Simulation summary

r2SCAN, with faces that a learned potential relaxed and DFT didn't gives tetragonal TmAgS2 (space group I4_1md, tetragonal) a formation energy of a 5 nm nanoparticle from MLIP-relaxed slabs (no DFT relaxation) of -1.436 eV atom⁻¹.
r2SCAN, with faces that a learned potential relaxed and DFT didn't predicts that high-temperature hexagonal BaAl2O4 has a formation energy of a 5 nm nanoparticle from MLIP-relaxed slabs (no DFT relaxation) of -3.145 eV atom⁻¹.
r2SCAN, with faces that a learned potential relaxed and DFT didn't predicts that orthorhombic ScInSi (space group Cmcm, orthorhombic) has a formation energy of a 5 nm nanoparticle from MLIP-relaxed slabs (no DFT relaxation) of -0.325 eV atom⁻¹.